Calculated properties

- Mn4SnSb3 [P-6m2], spins up-up-down: mBEEF magnetic moment per atom 0.54 μB/atom
- CsCl-type PuSb: r²SCAN formation enthalpy -0.88 eV atom⁻¹; vs lab value: PuSb (Fm-3m): formation enthalpy -150 kJ/mol, or -0.77732 eV/atom (298 K)
- NiS2O7 [P-1]: PBEsol+DMFT largest screened d-shell local moment in the paramagnetic phase 1.872 μB, largest instantaneous d-shell magnetic moment 1.907 μB
- Rb2SrCdSb2 [P-4m2]: PET-OMAD-S (machine-learned potential) formation enthalpy -0.59 eV atom⁻¹